DFT results

With GGA-PBEsol, we obtain for Cd2Si2P3As in C2 a bulk modulus of 79 GPa.

Calculations on RbSn2Cl5 in I4/mcm with GGA-PBEsol yield a bulk modulus of 16 GPa.

With SevenNet-0 (machine-learned potential), we obtain for Ba2Ca2Cd2AsPBi2 in Cm a bulk modulus of 27 GPa.

With PET-OMAD-S (machine-learned potential), we obtain for Zn3Hg2Se2Te3 in Cm a bulk modulus of 49 GPa.

With GGA-PBEsol, we obtain for Ca2HfPbO6 in P21/c a bulk modulus of 145 GPa.

With r²SCAN, we obtain for Rh4Ni2In2BC in I4/mmm a bulk modulus of 212 GPa.

Calculations on Zr2TiNb2N5 in I4mm with GGA-PBEsol yield a bulk modulus of 292 GPa.

With GGA-PBEsol, we obtain for Na2TiF6 in P-31m a bulk modulus of 46 GPa.